DFT results

| Crystal | Case | Functional | Remark | Charge-state transition level (+3/+4) referenced to the VBM [eV] | Charge-state transition level (+3/+4) under the CBM [eV] |
|---|---|---|---|---|---|
| amorphous TiO2 | interstitial Ti, mean over sites | hybrid DFT (HSE06) | this method failed its lab check; a learned potential made the glass | 3.07 | 1.17 |